Computed values

Compound	Symmetry	Case	Method	Seebeck coefficient at 900 K (doping 1e+18 per cm³) [μV/K]	Seebeck coefficient at 900 K (doping 1e+19 per cm³) [μV/K]	Seebeck coefficient at 900 K (doping 1e+20 per cm³) [μV/K]	Seebeck coefficient at 900 K (doping 1e+21 per cm³) [μV/K]
KZnCO₃F	P6̄c2, #188	positive charge carriers (holes)	r2SCAN+SOC	835	637	438	243